At the r2SCAN ΔSCF level, an O atom (neighbours Ga at 1.84 Å (which has 4 O), Zn at 1.97 Å (4 O), In at 2.08 Å (3 O); 2.93 Å from the defect) at an O vacancy holding one H (charge -1; as H on metal; the missing O was bonded to 1 In and 3 Zn; nearest metals In at 1.6 Å, In at 1.8 Å, Zn at 2.0 Å, Zn at 3.6 Å and In at 3.9 Å) in a-InGaZnO4 model prepared by cooling at 270 K/ps (remark: not checked against measurements; a learned potential made the glass; metals trap two of the electrons, and in HSE06 such forms are almost never as stable as charge +1; includes a lasting rearrangement of the glass; without the cell's charged background, about 0.2 eV higher per unit of positive charge) shows an O 1s core-level shift (CLS) from the mean O binding energy in the pristine film of 0.64 eV.
According to PW6B95-D3(BJ)//ωB97X-D3(BJ), the gas-phase reaction of Ir(CH2CHCH2)(CO)2 with HCl giving the oxidative-addition product IrH(CH2CHCH2)Cl(CO)2 (remark: the same calculation in ωB97M-V missed its lab check on transition metals' reaction enthalpies; the path may end in a higher isomer of the product) has an enthalpy change from reactants to products at 298 K of -67.2 kJ mol⁻¹.
According to transition-state theory on rev-vdW-DF2//r2SCAN+rVV10, the reaction MoCl5 → MoCl4* + Cl* at a full inhibitor layer of butylphosphonic acid (bound by BuPO3H2 + OH* → PC4H10O3* + H2O; 1.4 per nm²), less one molecule per cell, on a-WO3 with 4.1 OH/nm² (W native oxide model) (1.46 nm² slab cell, gas phase at 10 Pa) (remark: not checked against measurements; an unconfirmed saddle; one patch of a glass that a learned potential made; the product can fall back, so it assumes a further step that takes 1 s; with estimated vibrations) has a log10(r_net / s⁻¹) per site at 250 °C, competing reactions neglected of -6.3, a log10(r_net / s⁻¹) per site at 400 °C, competing reactions neglected of -7.9 and a log10(r_net / s⁻¹) per site at 550 °C, competing reactions neglected of -8.9.
At the ωB97M-V//ωB97X-D3(BJ) level, the gas-phase dissociative ionization e⁻ + SiMe(OEt)2 → Si(OEt)2⁺ + CH3 + 2 e⁻ (remark: not checked against measurements) shows a thermochemical threshold at 0 K of 9.94 eV.